We ran hybrid DFT (HSE06) on SrNb2V2O11 in Cm and found that its a-axis lattice constant is 9.533 Å, its lattice parameter b is 5.537 Å and its cell parameter along the c axis is 9.540 Å.
When a neutral manganese vacancy (VMn) (12-fold site) in LaMn$_{12}$ in I4/mmm (26-atom cell, Mn-rich) is calculated with MACE-MPA-0 (machine-learned potential), the defect formation energy is 1.39 eV.
We ran hybrid DFT (HSE06) on a neutral titanium vacancy (VTi) (site 1 of 3) in Co$_{4}$MoTi$_{5}$ in P4/mmm (40-atom cell, from the pure elements) (remark: doubtful: it includes the strain energy of another functional's geometry) and found that its defect formation energy is 1.94 eV.
When a (1 0 0)-oriented surface of CuLuO$_{3}$ in Pnma (9.1 Å film) is calculated with r2SCAN+D3(BJ)-ATM, the electron affinity (EA) is 5.78 eV.
When Li2PtO3 in C2/m is calculated with DFT-PBEsol (remark: without LO-TO splitting), the top zone-centre optical mode is 595 cm-1.
We ran DD-RSH-CAM on a neutral La interstitial in NaSrLaBr6 in P3 (27-atom cell) and found that its theoretical widest gap in the density of states around E$_{F}$ is 4.207 eV, its total spin moment m$_{s}$ of the cell is 3 μB and its maximum spin magnetic moment on a single atom is 0.700 μB.
When a (100) surface slab of Ni$_{4}$Pd$_{4}$Rh (about 8 Å thick (on the ordered crystal's own axes), with Co for the outermost Ni) is calculated with DFT-PBEsol, the magnetic moment per atom is 0.87 μB/atom.
When substitutional silicon on the arsenic site (SiAs) (next to 4 Ga) in AsGa$_{2}$InP$_{2}$ in Pmm2 (1 in 4) is calculated with MACE-MPA-0 (machine-learned potential), the substitutional energy is 1.08 eV.
We ran DFT (r2SCAN) on substitutional chromium (CrTi) (11-fold site) in omega-phase Ti (1 in 36) and found that its electronic DOS in a window of about ±0.4 eV centered on the Fermi energy is 1.096 states/eV per atom.
When substitutional phosphorus on the oxygen site (PO) in Fe$_{2}$O$_{3}$ in R$\bar{3}$c (1 in 24) is calculated with hybrid DFT (HSE06), the maximum spin magnetic moment on a single atom is 4.131 μB.
When NiZnAs in P4/nmm is calculated with hybrid DFT (HSE06), the theoretical energy band gap is 0.00 eV.
We ran PET-OMat-S (machine-learned potential) on a neutral ytterbium vacancy (VYb) in Ni$_{2}$Si$_{2}$Yb in I4/mmm (25-atom cell, from the pure elements) and found that its defect formation energy is 4.19 eV.
When AuSe$_{4}$Y$_{5}$ in I4/m is calculated with N12, the theoretical energy band gap is 0.00 eV.
When a (010) surface slab of AgCaGe$_{2}$ (about 8 Å thick (on the ordered crystal's own axes), with Au for the outermost Ag) is calculated with hybrid DFT (HSE06), the workfunction is 4.11 eV.
We ran DFT (r2SCAN) on BeCdSe$_{2}$ in Pmn2$_{1}$ and found that its a-axis lattice constant is 3.919 Å, its lattice parameter b is 8.097 Å and its cell parameter along the c axis is 5.617 Å.
When a (1 0 0)-oriented surface of Ba$_{2}$Se$_{4}$Ti in I4/mmm (9.8 Å film) is calculated with DFT-PBEsol, the ionization potential (IP) is 4.33 eV.
We ran PET-MAD-S 1.6 (machine-learned potential) on Cu$_{2}$LaP$_{2}$ in I4/mmm and found that its lowest optical-branch frequency at the BZ center (negative for an imaginary mode) is 93.54 cm-1.
We ran DFT-PBEsol on Au2CdSiSe4 in Pmn21 and found that its volume per atom is 24.4 Å3/atom.
When a (1 0 0)-oriented surface of ordered Ga$_{0.8}$Al$_{0.2}$Sb in I$\bar{4}$ (9.7 Å film) is calculated with hybrid DFT (HSE06), the theoretical energy band gap is 1.02 eV. Experiment gives Ga0.8Al0.2Sb (alloy, F-43m) a band gap of 0.94 eV (300 K, cast ingot, p-type 8.6e17 to 2.8e18 cm-3, optical).
We ran DFT-PBEsol on a (1 0 0)-oriented surface of Ga$_{5}$HfMg$_{2}$ in I4/mmm (4.0 Å film) and found that its E$_{surf}$ is 1.09 J/m^2.
We ran DFT-PBEsol on a (1 1 0)-oriented surface of Al$_{5}$CoCu$_{3}$Ni in P4mm (4.1 Å film) (remark: doubtful) and found that its spin polarization P close to the Fermi level is -9.93 %.
We ran MACE-MPA-0 (machine-learned potential) on a (10$\bar{1}$1)-oriented surface of Ag$_{2}$Cu$_{3}$ in R$\bar{3}$m (9.4 Å film) and found that its E$_{surf}$ is 0.89 J/m^2.
We ran DFT (LDA) on the (010) surface of Ga4AlAs5 in Cm (6.0 Å film) and found that its theoretical energy band gap is 0.30 eV. As measured, Al0.2Ga0.8As (alloy, F-43m) has a band gap of 1.76 eV (film, low temperature, -400 mV bias, photocurrent onset).
We ran DFT (r2SCAN) on Ga$_{4}$Mg$_{3}$Sc$_{8}$Zn in Pm$\bar{3}$m and found that its theoretical density is 4.074 g cm⁻³, its average nearest-neighbor distance ⟨d$_{NN}$⟩ is 2.917 Å, its a-axis lattice constant is 6.816 Å, its mean Zn–neighbor distance (8 nearest neighbors) is 2.882 Å and its mean Mg–neighbor distance (8 nearest neighbors) is 2.975 Å.
When substitutional chromium on the gold site (CrAu) in δ-AuSn in P6$_{3}$/mmc (1 in 16) is calculated with DFT (r2SCAN), the substitutional energy is 0.60 eV.
We ran hybrid DFT (HSE06) on a (11$\bar{2}$0)-oriented surface of Ni$_{2}$SnZr in P6$_{3}$/mmc (10.6 Å film) and found that its electronic DOS in a window of about ±0.2 eV centered on the Fermi energy is 0.437 states/eV per atom.
When Fr$_{2}$RbSb in P6$_{3}$/mmc is calculated with hybrid DFT (HSE06), the theoretical direct gap E$_{g}$,dir is 0.500 eV.
We ran DFT (LDA) on Br6 Cu1 Li1 Ru1 in No. 146 and found that its maximum spin magnetic moment on a single atom is 0.840 μB and its mixing enthalpy with respect to R$\bar{3}$ Li$_{2}$RuBr$_{6}$ and R$\bar{3}$ Cu$_{2}$RuBr$_{6}$ is -13.20 meV atom⁻¹.
We ran DFT (r2SCAN) on substitutional bismuth on the tellurium site (BiTe) in Fr$_{2}$Te$_{2}$Zn in C2/c (1 in 12) and found that its theoretical widest gap in the density of states around E$_{F}$ is 1.132 eV and its theoretical energy separation between the highest filled and lowest empty states is 0.620 eV.
When Ba$_{2}$CuGa$_{3}$Ge$_{4}$ in P$\bar{4}$m2 is calculated with DFT-PBEsol, the a-axis lattice constant is 4.594 Å and the cell parameter along the c axis is 10.11 Å.
We ran DFT (r2SCAN) on substitutional vanadium on the zirconium site in C$_{2}$TaZr in R$\bar{3}$m (1 in 8) and found that its substitutional energy is 1.83 eV.
We ran PBEsol+DMFT on cubic BaNbO$_{3}$ and found that its maximum PM-phase persistent d-shell moment is 0.197 μB and its maximum equal-time d-shell moment is 1.488 μB.